HISS gives a V_O–N complex near the o-Hf$_{0.5}$Zr$_{0.5}$O$_{2}$(100)/a-Al$_{2}$O$_{3}$ interface (d$_{int}$ = 0.0 Å (in a-Al$_{2}$O$_{3}$, from interface #1)) (remark: one site in one model; a metastable level in HSE06; includes a wider rearrangement of the stack; the same calculation in HSE06 missed its lab check) a transition level above valence band of orthorhombic Hf0.5Zr0.5O2 (+4/+3) of 2.25 eV.